{"formula": "Fe2Cr3O12", "sg": "P-1", "xc": "r2SCAN+U", "electrons per atom (filled shells, Fe 3d)": 5.6, "band centre from the valence band top (filled shells, Fe 3d) [eV]": -5.64, "electrons per atom (filled shells, Cr 3d)": 3.9, "band centre from the valence band top (filled shells, Cr 3d) [eV]": -3.77, "electrons per atom (filled shells, O 2p)": 4.7, "band centre from the valence band top (filled shells, O 2p) [eV]": -2.42}
{"formula": "Tm5Ir4Si10", "sg": "P4/mbm", "xc": "r2SCAN meta-GGA", "electrons per atom (filled shells, Tm 5d)": 2.2, "band centre from the Fermi level (filled shells, Tm 5d) [eV]": -3.21, "electrons per atom (filled shells, Ir 5d)": 8.1, "band centre from the Fermi level (filled shells, Ir 5d) [eV]": -3.71, "electrons per atom (filled shells, Si 3p)": 2.8, "band centre from the Fermi level (filled shells, Si 3p) [eV]": -3.69}
{"formula": "V5NiRh4", "sg": "Pmmm", "xc": "r2SCAN meta-GGA", "electrons per atom (filled shells, V 3d)": 3.8, "band centre from the Fermi level (filled shells, V 3d) [eV]": -2.04, "electrons per atom (filled shells, Ni 3d)": 8.8, "band centre from the Fermi level (filled shells, Ni 3d) [eV]": -2.29, "electrons per atom (filled shells, Rh 4d)": 8.2, "band centre from the Fermi level (filled shells, Rh 4d) [eV]": -3.32}
{"formula": "Zn2GaO2N", "sg": "Cmc21", "xc": "r2SCAN meta-GGA", "electrons per atom (filled shells, Zn 3d)": 9.9, "band centre from the valence band top (filled shells, Zn 3d) [eV]": -4.86, "electrons per atom (filled shells, Ga 4s)": 0.7, "band centre from the valence band top (filled shells, Ga 4s) [eV]": -6.69, "electrons per atom (filled shells, Ga 4p)": 0.9, "band centre from the valence band top (filled shells, Ga 4p) [eV]": -3.77}
{"formula": "O'3-NaNiO2", "sg": "C2/m", "xc": "r2SCAN+U", "electrons per atom (filled shells, Ni 3d)": 8.1, "band centre from the valence band top (filled shells, Ni 3d) [eV]": -3.52, "electrons per atom (filled shells, O 2p)": 5.1, "band centre from the valence band top (filled shells, O 2p) [eV]": -3.10}
{"formula": "half-Heusler ZrNiGe", "xc": "r2SCAN meta-GGA", "electrons per atom (filled shells, Ge 4p)": 3.2, "band centre from the valence band top (filled shells, Ge 4p) [eV]": -2.47}
{"formula": "Sr2RhZn4Ga3", "sg": "P-4m2", "xc": "r2SCAN meta-GGA", "electrons per atom (filled shells, Ga 4p)": 3.2, "band centre from the Fermi level (filled shells, Ga 4p) [eV]": -2.32}
{"formula": "Mg2Ir5B2P", "sg": "P4/mbm", "xc": "r2SCAN meta-GGA", "electrons per atom (filled shells, Ir 5d)": 8.0, "band centre from the Fermi level (filled shells, Ir 5d) [eV]": -3.87, "electrons per atom (filled shells, B 2p)": 2.7, "band centre from the Fermi level (filled shells, B 2p) [eV]": -5.80, "electrons per atom (filled shells, P 3p)": 3.5, "band centre from the Fermi level (filled shells, P 3p) [eV]": -6.24}
{"formula": "CuSeO4·H2O", "sg": "P-1", "xc": "r2SCAN+U", "electrons per atom (filled shells, Cu 3d)": 9.2, "band centre from the valence band top (filled shells, Cu 3d) [eV]": -2.97, "electrons per atom (filled shells, H 1s)": 0.4, "band centre from the valence band top (filled shells, H 1s) [eV]": -7.23, "electrons per atom (filled shells, Se 4p)": 1.4, "band centre from the valence band top (filled shells, Se 4p) [eV]": -5.60}
{"formula": "LaIrAs", "sg": "P63/mmc", "xc": "r2SCAN meta-GGA", "electrons per atom (filled shells, La 5d)": 2.0, "band centre from the Fermi level (filled shells, La 5d) [eV]": -2.72, "electrons per atom (filled shells, La 4f)": 0.2, "band centre from the Fermi level (filled shells, La 4f) [eV]": -1.69, "electrons per atom (filled shells, Ir 5d)": 8.1, "band centre from the Fermi level (filled shells, Ir 5d) [eV]": -2.47}
{"formula": "Cs4Rb2Zn2O5", "sg": "C2/m", "xc": "r2SCAN meta-GGA", "electrons per atom (filled shells, O 2p)": 5.4, "band centre from the valence band top (filled shells, O 2p) [eV]": -1.18}
{"formula": "Y6C2S", "sg": "C2/m", "xc": "r2SCAN meta-GGA", "electrons per atom (filled shells, Y 4d)": 1.9, "band centre from the Fermi level (filled shells, Y 4d) [eV]": -1.94, "electrons per atom (filled shells, C 2p)": 3.4, "band centre from the Fermi level (filled shells, C 2p) [eV]": -2.20, "electrons per atom (filled shells, S 3p)": 4.6, "band centre from the Fermi level (filled shells, S 3p) [eV]": -5.24}
{"formula": "Tl2YInI6", "sg": "R3", "xc": "r2SCAN+rVV10", "electrons per atom (filled shells, In 5p)": 1.0, "electrons per atom (filled shells, I 5p)": 5.3, "band centre from the valence band top (filled shells, I 5p) [eV]": -2.05}
{"formula": "La3Cu2In7", "sg": "R-3m", "xc": "r2SCAN meta-GGA", "electrons per atom (filled shells, La 5d)": 2.2, "band centre from the Fermi level (filled shells, La 5d) [eV]": -1.70, "electrons per atom (filled shells, La 4f)": 0.1, "band centre from the Fermi level (filled shells, La 4f) [eV]": -1.22, "electrons per atom (filled shells, Cu 3d)": 9.7, "band centre from the Fermi level (filled shells, Cu 3d) [eV]": -3.20}
{"formula": "Ba3Ga4Sn4", "sg": "Immm", "xc": "r2SCAN meta-GGA", "electrons per atom (filled shells, Sn 5s)": 1.4, "band centre from the Fermi level (filled shells, Sn 5s) [eV]": -7.51, "electrons per atom (filled shells, Sn 5p)": 3.0, "band centre from the Fermi level (filled shells, Sn 5p) [eV]": -2.82}
{"formula": "Ti5PtSb3", "sg": "P63/mcm", "xc": "r2SCAN meta-GGA", "electrons per atom (filled shells, Ti 3d)": 3.1, "band centre from the Fermi level (filled shells, Ti 3d) [eV]": -1.73, "electrons per atom (filled shells, Pt 5d)": 8.9, "band centre from the Fermi level (filled shells, Pt 5d) [eV]": -3.96, "electrons per atom (filled shells, Sb 5s)": 1.5, "band centre from the Fermi level (filled shells, Sb 5s) [eV]": -10.40}